First-principles data

substitutional N at the O site in amorphous InGaZnO₄, O site originally coordinated by Ga (1.81 Å), Zn (2.00 Å) and In (2.10 Å) by HISS (remark: a learned potential made the glass; not checked against measurements, and a related check on crystals missed; a single hole may be bound too weakly; one site in one model) -> effective correlation energy U 0.02 eV